Computed values

Task: estimate the r²SCAN result for a sulfur-on-arsenic substitution in zinc-blende GaAs [F-43m, cubic] (charge +1, atom: Ga with 3 As at 2.44 Å and 1 S at 2.49 Å, 2.5 Å from the defect).
Answer: Bader charge of Ga (ground state) 0.75 e and change in the Bader charge of Ga (from the perfect crystal) 0.08 e

Task: estimate the B2GP-PLYP-D3(BJ)//ωB97X-D3(BJ) result for electron-impact ion-pair formation from gas-phase RhH(CO) producing RhH⁻ and CO⁺ (remark: not checked against measurements; spin-contaminated).
Answer: thermochemical threshold energy at 0 K 15.72 eV

Task: estimate the scalar-relativistic r²SCAN result for an isolated Ca⁰–Hg⁰ atom pair (lowest electronic state found, spin-unrestricted).
Answer: net number of unpaired spins (1.3 Å apart) 2, net number of unpaired spins (1.4 Å apart) 2, net number of unpaired spins (1.5 Å apart) 2, net number of unpaired spins (1.6 Å apart) 2, net number of unpaired spins (1.8 Å apart) 2 and net number of unpaired spins (2 Å apart) 2

Task: estimate the PBEsol ΔSCF on r²SCAN+rVV10 geometries result for a Cl atom (bonded to Hf; one of 3 alike) of intact adsorbed HfCl4 on clean Ge(100)-p(2×2) surface with asymmetric dimers (coverage 0.78 per nm²) (remark: not checked against measurements).
Answer: core-level Cl 2p3/2 binding-energy shift (relative to Cl bonded to Hf in gaseous HfCl4) -2.84 eV